DFT results

SevenNet-0 (machine-learned potential) run on WZrMn2O8 (Cmmm, no. 65) (remark: not the ground state) finished: GH = 57.28 GPa, isotropic Young's modulus in the Voigt–Reuss–Hill (VRH) scheme = 151.4 GPa, Poisson's ratio (Voigt–Reuss–Hill average) = 0.322, longitudinal sound velocity vl (polycrystalline) = 6.096 km/s, speed of sound (shear waves, polycrystal) = 3.125 km/s, Debye temperature from elastic wave velocities = 453.9 K
r²SCAN run on Zr12In3Ga (P4/mmm), neutral Zr vacancy (site 2 of 5), 32-atom cell finished: mean density of states in a window of roughly ±0.4 eV centred on EF = 0.893 states/eV per atom